DFT results

formula  symmetry  theory  remark  result
orthorhombic Sc2ZrNiCu2Ga3  Amm2  r²SCAN  -  reflectivity at 450 nm 47 %; reflectivity at 550 nm 55 %; reflectivity at 633 nm 54 %; reflectivity at 650 nm 54 %
orthorhombic RbVO(SO4)2  P2_12_12_1  r²SCAN  -  O 2p orbital occupancy per atom 4.8; occupied O 2p band center relative to the valence band maximum -2.74 eV
tetragonal Ce2PtIn8  P4/mmm  r²SCAN  -  nearest-neighbour Pt–In distance 2.80 Å; nearest-neighbour In–In distance 3.01 Å; nearest-neighbour Ce–In distance 3.26 Å
orthorhombic CaIn5  Immm  r²SCAN  metallic, and in good metals electrons carry most of the heat  B/G ratio 4.19; longitudinal sound velocity vL 2.96 km s⁻¹; shear-wave speed cs 1.26 km s⁻¹; Debye sound velocity vD 1.42 km s⁻¹; Debye characteristic temperature 143 K; lower limit of lattice thermal conductivity 0.35 W/m·K